compound & space group & system & functional & remark & surface energy σ [J/m2] & experiment \\
\hline
gamma-CuI & F-43m & (110) face, film 10.6 angstroms in thickness & r²SCAN+D3(BJ) & doubtful: it includes the strain energy of another functional's geometry & 0.28 & - \\
B2 LiAg & - & (110) face, film 9.0 angstroms in thickness & r2SCAN meta-GGA & doubtful: it includes the strain energy of another functional's geometry & 0.69 & - \\
Si2CGe & R3m & (11-20) face, film 7.1 angstroms in thickness & revPBE+D3(BJ) & doubtful: it includes the strain energy of another functional's geometry & 1.52 & - \\
SnS2 & I-42d & (110) face, film 11.7 angstroms in thickness & DFT (PBEsol) & - & 0.60 & - \\
MgZn3O4 & R3m & (11-20) surface, 6.4 Å film & DFT (PBEsol) & - & 1.12 & - \\
Fe3NiB2 & Fmm2 & (110) face, film 5.4 angstroms in thickness & PET-OMat-S (machine-learned potential) & - & 2.54 & - \\
ScGaN2 & R-3m & (11-20) surface, 4.6 Å film & DFT (PBE) & doubtful: it includes the strain energy of another functional's geometry & 2.25 & - \\
CdSnSb2 & R3m & (11-20) surface, 6.9 Å film & DFT (PBE) & doubtful: it includes the strain energy of another functional's geometry & 0.33 & - \\
CdCuS2 & P3m1 & (11-20) surface, 3.8 Å film & DFT (PBEsol) & - & 0.37 & - \\
wurtzite InAs & P63mc & (11-20) surface, 4.4 Å film & PET-OMAD-S+D3(BJ) (machine-learned potential) & - & 0.67 & InAs (F-43m): surface energy 0.43 J/m² (single crystal, (110) face, indentation) \\
InGa2PSb2 & P3m1 & (11-20) face, film 8.7 angstroms in thickness & PET-MAD-S 1.6 (machine-learned potential) & - & 0.41 & - \\
FePtNi & P3m1 & (11-20) face, film 6.6 angstroms in thickness & SevenNet-0 (machine-learned potential) & - & 1.58 & - \\
SrAl2Si2 & P-3m1 & (11-20) face, film 10.4 angstroms in thickness & r2SCAN meta-GGA & doubtful: it includes the strain energy of another functional's geometry & 0.86 & - \\
dhcp Al & - & (0001) face, film 4.7 angstroms in thickness & PBEsol+D3(BJ) & - & 1.28 & Al (Fm-3m): mean surface energy 1.1 J/m² (300 K, approximate) \\
TiCoSi & Pnma & (001) surface, 6.9 Å film & MACE-MPA-0 (machine-learned potential) & - & 2.74 & - \\
AuAl & P2_1/m & (010) face, film 5.2 angstroms in thickness & PET-OMAD-S (machine-learned potential) & - & 1.21 & - \\
ordered AlP0.5Sb0.5 & R3m & (11-20) face, film 6.2 angstroms in thickness & DFT (PBE) & - & 0.61 & - \\
Hf2TiN3 & P-3m1 & (10-10) face, film 5.5 angstroms in thickness & PET-MAD-S 1.6 (machine-learned potential) & - & 2.77 & - \\
CaAl2Si2 & P-3m1 & (11-20) face, film 4.1 angstroms in thickness & DFT (PBE) & doubtful: it includes the strain energy of another functional's geometry & 0.94 & - \\
CuPt-ordered In2PAs & R3m & (11-20) surface, 4.2 Å film & DFT (PBE) & doubtful: it includes the strain energy of another functional's geometry & 0.41 & - \\
Ti2InN3 & P-3m1 & (10-10) face, film 5.3 angstroms in thickness & SevenNet-0 (machine-learned potential) & - & 1.29 & - \\
MnCoS2 & P-3m1 & (10-10) surface, 5.7 Å film & DFT (PBEsol) & - & 0.55 & - \\
Ba2S3 & I41md & (110) surface, 4.3 Å film & DFT (PBEsol) & doubtful: it includes the strain energy of another functional's geometry & 0.33 & - \\
Sc2Ta2GaAs & F222 & (110) face, film 6.8 angstroms in thickness & DFT (PBE) & - & 1.79 & - \\
Fe2Co3 & C2/m & (001) face, film 4.0 angstroms in thickness & MEAM (force field) & - & 2.46 & - \\
Cu4Zn & I4/m & (110) surface, 8.2 Å film & PET-OMat-S (machine-learned potential) & - & 1.69 & - \\
pyrite-type RuS2 & Pa-3 & (001) surface, 11.2 Å film & r2SCAN meta-GGA & - & 1.26 & - \\
Si2As2O & Cmc21 & (010) surface, 6.3 Å film & DFT (PBEsol) & - & 0.16 & - \\
CdHgSTe & P3m1 & (11-20) face, film 4.4 angstroms in thickness & PET-MAD-S 1.6 (machine-learned potential) & - & 0.16 & - \\
Al2InN3 & P-3m1 & (10-10) face, film 10.5 angstroms in thickness & PET-OMat-S (machine-learned potential) & - & 2.61 & - \\
Ga2AlPAs2 & Imm2 & (010) surface, 11.9 Å film & PBEsol+D3 & - & 0.84 & - \\
LaNi2Si & R-3m & (11-20) face, film 4.0 angstroms in thickness & SevenNet-0 (machine-learned potential) & - & 1.07 & - \\